Computed values

Compound & Theory & log10 hole carrier concentration (cm-3) & Acceptor binding energy [eV] & Decimal logarithm of the compensation charge density in cm⁻³ & Chemical potential excess over saturation [eV] \\
\hline
4H-SiC:Al,N ([Al] = 10^20.25 cm⁻³, [N] = 10^19 cm⁻³, growth temperature 1900 °C, anion share 1) & VASP (PBEsol with hybrid band edges) & 17.37 & 0.354 & 18.69 & 0.184 \\